Computed values

With hybrid DFT (HSE06), we obtain for a neutral vacant N site (site 1 of 2) in Ga5N2PAs2 (No. 8) (calculated in a cell of 30 atoms) a calculated energy gap between occupied and unoccupied states of 0.000 eV.
Calculations on a neutral vacant Ag site in NaAgF2 (No. 194) (calculated in a cell of 32 atoms) with DD-r2SCANH yield a calculated energy gap between occupied and unoccupied states of 3.197 eV, a net spin magnetisation per cell of 1 μ_B and a maximum local spin moment of 0.653 μ_B.
With AM05+SOC, we obtain for a Co dopant on a Mg site in antifluorite magnesium silicide (substitution level 1/16) (remark: doubtful: the moment doesn't fit the electron count, so bands are partly filled on this k-mesh) a calculated energy gap between occupied and unoccupied states of 0.000 eV.
With DSH, we obtain for a neutral H self-interstitial in KSrRhH6 (No. 216) (calculated in a cell of 36 atoms) a calculated energy gap between occupied and unoccupied states of 2.385 eV, a net spin magnetisation per cell of 1 μ_B and a maximum local spin moment of 0.316 μ_B.
With DFT (r2SCAN), we obtain for a neutral Hg-on-Ba antisite defect in BaSrHgSn (No. 216) (calculated in a cell of 32 atoms) a calculated energy gap between occupied and unoccupied states of 0.101 eV.
Calculations on a Bi dopant on a Te site (site 3 of 8) in W2MoVTe8 (No. 156) (substitution level 1/24) with DFT-PBEsol yield a calculated energy gap between occupied and unoccupied states of 0.000 eV.
With r2SCAN+rVV10, we obtain for InGa3P3Sb (No. 6) a calculated energy gap between occupied and unoccupied states of 0.188 eV.
Calculations on a Zn dopant on a Fe site in Cs4Fe2O5 (No. 15) (substitution level 1/8) with hybrid DFT (HSE06) (remark: not the ground state) yield a calculated energy gap between occupied and unoccupied states of 1.687 eV, a net spin magnetisation per cell of 34 μ_B and a maximum local spin moment of 3.863 μ_B.
Calculations on a neutral vacant Ba site (13-fold site) in Ba3SnO (No. 74) (calculated in a cell of 30 atoms) with BLYP+D3 yield a calculated energy gap between occupied and unoccupied states of 0.000 eV.
With BLYP, we obtain for Mn substituting for Si in Si2N2O (Cmc21) (1 in 16) a calculated energy gap between occupied and unoccupied states of 0.419 eV.
Calculations on a neutral Li-on-Ru antisite defect in LiSc2RuO6 (No. 14) (calculated in a cell of 40 atoms) with r2SCAN+D3(BJ) (remark: not the ground state) yield a calculated energy gap between occupied and unoccupied states of 0.000 eV.
Calculations on a neutral S-on-Mo antisite defect (next to 6 S) in Mo3Re2S7Te3 (No. 8) (calculated in a cell of 30 atoms) with DFT (r2SCAN) yield a calculated energy gap between occupied and unoccupied states of 0.000 eV.
With DD-RSH-CAM, we obtain for a neutral vacant N site (site 5 of 7) in ScGa3Al3N7 (No. 8) (calculated in a cell of 42 atoms) a calculated energy gap between occupied and unoccupied states of 1.721 eV, a net spin magnetisation per cell of 1 μ_B and a maximum local spin moment of 0.152 μ_B.
Calculations on an Au dopant on a Pb site in SrPbHf2O6 (No. 38) (substitution level 1/4) with DFT (LDA) yield a calculated energy gap between occupied and unoccupied states of 0.242 eV.
With rVV10, we obtain for a Cl dopant on a S site in KN2O2SF5 (No. 11) (substitution level 1/4) a calculated energy gap between occupied and unoccupied states of 0.129 eV.
Calculations on In3GaP3Sb (No. 38) with SOGGA yield a calculated energy gap between occupied and unoccupied states of 0.100 eV.